Crystal; Symmetry; System; Theory; Result
HgAl5; P-6m2, #187; using the HgGa5 cell parameters; r²SCAN; near-Fermi-level density of states (DOS, window half-width ≈ 0.2 eV) 0.442 states/eV per atom
BaSrF4; P4/nmm, #129; (001) in-plane biaxial strain of +0.5%; GGA-PBEsol; "total energy per atom referenced to zero strain 0.142 meV atom⁻¹; average in-plane stress (σxx + σyy)/2 (tensile > 0) 0.565 GPa"